Sr3Ti2O7 (Ruddlesden-Popper), (001) film at +1% biaxial strain, space group I4/mmm, the ideal Ruddlesden-Popper cell's axes a ≤ b / r²SCAN+rVV10 (remark: this method missed its lab check; functionals disagree on whether it's polar; r2SCAN+rVV10 missed a lab check of how strain shifts anatase's soft mode) / ratio of the soft-mode dielectric strength to the ionic permittivity along a 0.99 / fractional soft-mode contribution to ε_ion along b 0.99
rocksalt MgO, (111) film at 0% biaxial strain, space group Fm-3m, pseudocubic axes a ≤ b ≤ c / r²SCAN+rVV10 (remark: this method missed its lab check; r2SCAN+rVV10 missed a lab check of how strain shifts anatase's soft mode) / ratio of the soft-mode dielectric strength to the ionic permittivity along a 1 / fractional soft-mode contribution to ε_ion along b 1 / Δε_soft/ε_ion along c 1
Sr5Ti4O13 (Ruddlesden-Popper), (001) film at 0% biaxial strain, space group Ccce, the ideal Ruddlesden-Popper cell's axes a ≤ b / DFT-LDA (remark: the same calculation in r2SCAN+rVV10 missed its lab check; functionals disagree on whether it's polar; r2SCAN+rVV10 missed a lab check of how strain shifts anatase's soft mode) / ratio of the soft-mode dielectric strength to the ionic permittivity along a 0.34 / fractional soft-mode contribution to ε_ion along b 0.34 / Δε_soft/ε_ion along c 0.26